r2SCAN+rVV10 on rescaled rev-vdW-DF2 geometries run on Al/Co-terminated CoAl(110) with one outermost Al atom replaced by Sn (remark: the same calculation in rev-vdW-DF2 missed its lab check on pure metals; the slab may have a lower magnetic state; run without spin, though it may be magnetic) finished: energy to substitute tin for aluminum, with solid α-tin and solid aluminum as reservoirs = -0.07 eV, segregation energy relative to the equivalent site 4.1 Å below the surface (negative if this site is favored) = -2.19 eV
RPBE on r2SCAN geometries run on Mo substituting for Ta in amorphous Ta50Si20N30, mean over sites (remark: not checked against measurements; a learned potential made the glass) finished: E_sub (vs. bulk Mo and bulk Ta) = 0.59 eV
BEEF-vdW on rescaled rev-vdW-DF2 geometries run on S in place of one W atom 3.1 Å below the W(100) surface (remark: the same calculation in rev-vdW-DF2 missed its lab check on pure metals) finished: S_W defect formation energy with chemical potentials from gas-phase H2S minus H2 for S and the elemental solid for W = 2.34 eV, segregation energy relative to the equivalent site 4.6 Å below the surface (negative if this site is favored) = -0.68 eV
RPBE on rescaled rev-vdW-DF2 geometries run on one Mo dopant at a first-layer Ta lattice site of the Ta(110) slab (remark: the same calculation in rev-vdW-DF2 missed its lab check on pure metals) finished: E_f(Mo_Ta) with respect to solid Mo and Ta = -0.20 eV, segregation energy relative to the equivalent site 4.6 Å below the surface (negative if this site is favored) = 0.17 eV